Calculated properties

Task: estimate the hybrid DFT (HSE06) result for Fe6SiGe2 (No. 157).
Answer: density of states within about 0.4 eV of the Fermi level 0.408 states/eV per atom, spin polarisation near the Fermi level -37.53 % and largest spin moment on one atom 2.953 μB

Task: estimate the HSEsol result for VW3 (No. 71) (remark: doubtful: the average over energy may be far from the value at the Fermi level itself, and can even change the other way).
Answer: density of states within about 0.4 eV of the Fermi level 0.344 states/eV per atom

Q: What does r2SCAN50 give for CsKZnSn (No. 40)?
A: The calculated widest gap near the Fermi level is 2.933 eV and the calculated gap between filled and empty levels is 2.933 eV.

Q: What does DFT (LDA) give for SrMg5Y4 (No. 123)?
A: The density of states within about 0.4 eV of the Fermi level is 1.046 states/eV per atom.

Q: What does r2SCAN+D3(BJ) give for Hf3S2SeTe3 (No. 8)?
A: The volume is 28 Å³ per atom.

Task: estimate the r2SCAN+SOC result for the (001) surface of PtAgO2 (P2/m) (14.0 Å film) (remark: doubtful: it includes the strain energy of another functional's geometry).
Answer: surface energy 0.7 J/m²

Task: estimate the DFT (r2SCAN) result for Zr2Rh25 (No. 139) (pair arrangement: intermediate) (remark: doubtful).
Answer: interaction energy of the pair (negative for attraction) 0.020 eV

Q: What does MS-B86bl give for Mg2AgInSe4 (No. 121) (remark: doubtful: it includes the strain energy of another functional's geometry)?
A: The formation energy is -0.8 eV per atom.

Task: estimate the MACE-MPA-0 (machine-learned potential) result for a Sr3Mg2Au3Sn(010) slab (No. 38) (film 6.7 angstroms in thickness).
Answer: surface energy 0.7 J/m²

Task: estimate the DFT-PBEsol result for a VWGeSi3(110) slab (No. 99) (film 4.5 angstroms in thickness).
Answer: work function 4.5 eV

Q: What does DFT (r2SCAN) give for the point defect Hg_Cu in stannite Cu2CoSnSe4 (1 out of 8)?
A: The substitution energy is 0.7 eV.

Q: What does DFT-PBEsol give for the neutral point defect Nb_Fe in Nb2FePtSn2 (No. 122) (pure-element reservoirs, 24-atom supercell) (remark: doubtful)?
A: The formation energy is 4.0 eV.

Q: What does DFT-PBEsol give for the neutral point defect Al_Cr in AgCr4AlS8 (No. 216) (pure-element reservoirs, 28-atom supercell) (remark: not the ground state)?
A: The formation energy is -1.0 eV.

Q: What does hybrid DFT (HSE06) give for the neutral point defect Va_Ca in CaCu2In (No. 51) (pure-element reservoirs, 32-atom supercell) (remark: doubtful: it includes the strain energy of another functional's geometry)?
A: The formation energy is 2.1 eV.

Task: estimate the DFT (r2SCAN) result for the (010) surface of Cs2GeSeTe (P21/m) (6.6 Å film) (remark: doubtful: it includes the strain energy of another functional's geometry).
Answer: surface energy 0.1 J/m²

Task: estimate the DFT (r2SCAN) result for Hf2Zr4S3 (No. 2).
Answer: density 7.557 g/cm³, mean distance to the nearest neighbour 2.580 Å, lattice constant a 6.054 Å, lattice constant b 6.054 Å, lattice constant c 6.653 Å and mean distance from Zr to its 3 nearest neighbours 2.591 Å

Q: What does rMS-RPBEl give for ordered Mg0.8Zn0.2Rh (No. 123)?
A: The density of states within about 0.4 eV of the Fermi level is 0.685 states/eV per atom.

Q: What does evGW@r2SCAN give for the point defect Al_Ga in rock-salt GaN (doped with 12.5% aluminum)?
A: The calculated widest gap near the Fermi level is 2.256 eV and the calculated gap between filled and empty levels is 2.256 eV.
Experiment gives undoped GaN (wurtzite, P63mc) a band gap of 3.42 eV.

Task: estimate the DFT-PBEsol result for K2MgCoH6 (No. 164).
Answer: calculated band gap 0.0 eV

Q: What does MACE-MPA-0 (machine-learned potential) give for BaScCuTe2Se (No. 36)?
A: The bulk modulus is 39 GPa.

Q: What does hybrid DFT (HSE06) give for Sc2Fe3Ir (R-3m)?
A: The density of states within about 0.4 eV of the Fermi level is 0.254 states/eV per atom, the spin polarisation near the Fermi level is -4.45 % and the largest spin moment on one atom is 2.967 μB.

Task: estimate the DFT (r2SCAN) result for the point defect Sr_Rb in RbAuC2 (No. 123) (1 out of 8).
Answer: substitution energy -0.7 eV

Q: What does hybrid DFT (HSE06) give for a (10-11) film of W3Te4 (about 14 Å thick, with Se for the outermost Te)?
A: The work function is 5.0 eV.

Task: estimate the hybrid DFT (HSE06) result for GdPt2Si2 (No. 129).
Answer: density of states within about 0.4 eV of the Fermi level 0.365 states/eV per atom, spin polarisation near the Fermi level -1.19 % and largest spin moment on one atom 7.130 μB

Task: estimate the hybrid DFT (HSE06) result for the (110) surface of LaPdIn4 (Cmcm) (4.4 Å film).
Answer: work function 3.8 eV

Task: estimate the DFT-PBEsol result for the point defect In_Si (site 12 of 14) in ordered Ge0.125Si0.875 (No. 160) (1 out of 42) (remark: doubtful).
Answer: substitution energy 1.2 eV

Q: What does DFT (r2SCAN) give for LaInO3 (No. 194)?
A: The formation energy is -2.8 eV per atom.

Task: estimate the hybrid DFT (HSE06) result for a neutral C interstitial in In3Te (R-3m) (28-atom cell).
Answer: density of states within about 0.4 eV of the Fermi level 0.327 states/eV per atom

Q: What does HSE12s give for Li substituting for Mg (site 2 of 3) in Mg5Sb (Cmmm) (1 in 30)?
A: The density of states within about 0.4 eV of the Fermi level is 0.345 states/eV per atom.

Task: estimate the DFT (r2SCAN) result for the neutral point defect Va_Ag (site 2 of 4) in Ag6InSb (No. 25) (calculated in a cell of 32 atoms).
Answer: density of states within about 0.4 eV of the Fermi level 0.284 states/eV per atom

Task: estimate the DFT (r2SCAN) result for a Ti2NbAl3(100) slab (No. 65) (film 9.9 angstroms in thickness).
Answer: density of states within about 0.2 eV of the Fermi level 0.714 states/eV per atom

Q: What does hybrid DFT (HSE06) give for Al substituting for In in HfPd2In (P4/mmm) (under +1.6% of biaxial strain in the (001) plane (on the ordered crystal's own axes), 1 in 8)?
A: The density of states within about 0.4 eV of the Fermi level is 0.390 states/eV per atom.